Simulation summary

α-cristobalite SiO2(101) with 4.9 NH2 per nm², etch step (*O)2SiF2 + HF(g) + HF(g) → (*O)SiF3 + *OH + HF(g) (HF breaking the Si-O back bond, with a second HF as the proton's relay; once the site has reacted with 1 HF), 1.63 nm² cell | r2SCAN+rVV10 (remark: not checked against measurements; the surface is metastable, as it has a lower form) | ΔE_ads of the co-adsorbed reactant pair (negative if favorable): -1.41 eV | energy of reaction for infinitely separated reactants and products: -0.33 eV | reaction energy E_rxn (separated reactants to separated products, best of the sites sampled): -0.50 eV | final-state energy relative to the separated reactants (products still adsorbed): -0.88 eV